DFT results

HSE run on Hf6Zr2C3N5 in Cm, neutral N vacancy (site 1 of 5), 48-atom cell, from the pure elements (remark: doubtful: it includes the strain energy of another functional's geometry) finished: formation energy = 3.36 eV
r²SCAN+rVV10 run on Mn2RuC6N6 in P-31m, neutral N-on-C antisite, 30-atom cell, from the pure elements (remark: doubtful: it includes the strain energy of another functional's geometry) finished: formation energy = 1.09 eV
r²SCAN+SOC run on Hf3Rh4In in R-3m, neutral Hf vacancy (8-fold site), 32-atom cell, from the pure elements (remark: doubtful: it includes the strain energy of another functional's geometry) finished: formation energy = 2.75 eV
vdW-DF3-opt1 run on Nb-W-Mo compound Nb3W2Mo in P4mm, Mo_Nb^× defect (next to 4 Mo and 4 W), pure-element reservoirs, 24-atom supercell finished: formation energy = 0.05 eV